DFT results

formula, space group, case, method, remark, result
"hydroxylated m-ZrO2(-111), bridging OH coverage 4.5 nm⁻²", -, "H2O adsorbed on a full inhibitor layer of 3-hexyne (bound by hexyne + H* → C6H11*; 3.0 per nm²), lateral cell area: 1.33 nm²", transition-state theory on ωB97M-V//r2SCAN+rVV10, r2SCAN+rVV10 missed its lab check on layers' densities and losses, Arrhenius activation energy of molecular desorption (250 °C) 1.13 eV; log10 of the rate constant of molecular desorption in s⁻¹ (150 °C) 3.4; log10 of the rate constant of molecular desorption in s⁻¹ (250 °C) 6.0; log10 of the rate constant of molecular desorption in s⁻¹ (350 °C) 7.7; log10 of the rate constant of molecular desorption in s⁻¹ (450 °C) 9.0
cubic AlPt, P2₁3, off-center Cl on the Pt site, DFT (r2SCAN), -, relaxation volume (216-site supercell) 9.1 Å³; distance from the defect atom to the nearest Al atom 2.36 Å; displacement of the Cl defect atom from the center of its site 0.69 Å; Bader charge of the Cl defect atom -1.05 e